First-principles data

Sc2SiTe (R-3m) was studied in DFT (PBEsol), where its ρ equals 4.60 g/cm3, its energy relative to competing phases equals 89 meV per atom and its total DOS at the Fermi energy equals 0.21 per eV per atom. Within r2SCAN+rVV10, LaPtAl4 (No. 63) is found to have a ρ of 6.30 g/cm3, an energy relative to competing phases of 34 meV per atom, a cohesive energy of 5.00 eV per atom and a total DOS at the Fermi energy of 0.33 per eV per atom. La2N2S (C2/c) was studied in r2SCAN+rVV10, where its ρ equals 5.94 g/cm3, its energy relative to competing phases equals -53 meV per atom and its cohesive energy equals 6.07 eV per atom. Within r2SCAN+rVV10, alpha-LiFeO2-type lithium indate is found to have a ρ of 5.94 g/cm3, an energy relative to competing phases of -44 meV per atom and a cohesive energy of 4.49 eV per atom.